Calculated properties

Task: estimate the DFT (r2SCAN) result for O on P's site in zinc-blende AlP (F-43m) (charge -1, O relaxed off the site).
Answer: on-site force constant of O along the softest direction 4.5 eV/Å², on-site IFC of O (intermediate axis) 9.0 eV/Å² and largest eigenvalue of the on-site force-constant matrix of O 18.5 eV/Å²

Task: estimate the DFT (PBEsol) result for the point defect O$_{C}$ in diamond (C) (net charge +2 e) (remark: from a small supercell, whose images affect the defect strongly).
Answer: on-site IFC of O (isotropic) 16.5 eV/Å²